The recoil ejection of HfCl from the surface of monoclinic HfO2(-111), initially bare, with O replaced by 2 Cl at 3.1 per nm² (kick along the outward surface normal applied to HfCl as a unit, bridging ligands included, 4 Hf-O, 1 Hf-Cl and 1 Cl-Hf surface bonds, Hf 2.33 Å beneath the topmost atom, 1.31 nm² supercell, T = 0 K) was studied in r²SCAN molecular dynamics (remark: not checked against measurements; it probably has to squeeze past another atom; the threshold for a recoil of one of its atoms alone could be quite different), where its E_th for ejection of Hf as HfClO2 equals 24.6 eV.

The vacancy-C pair (Vac_{O}–C_{Si}) in low quartz (SiO2) (total magnetic moment 1 μB for q = -1 and 0 μB for q = -2) was studied in HSE06 (remark: it has rearranged away from the named sites; such values missed their lab check), where its reorganization energy in charge state -1, from the optimized geometry of charge state -2 equals 1.35 eV, its Huang–Rhys factor S for relaxation in charge state -1 from the geometry of charge state -2 equals 41, its effective vibrational energy ħΩ of the charge -1 state along the -1/-2 configuration coordinate equals 27 meV, its reorganization energy in charge state -2, from the optimized geometry of charge state -1 equals 1.27 eV, its Huang–Rhys factor S for relaxation in charge state -2 from the geometry of charge state -1 equals 35 and its effective vibrational energy ħΩ of the charge -2 state along the -1/-2 configuration coordinate equals 29 meV.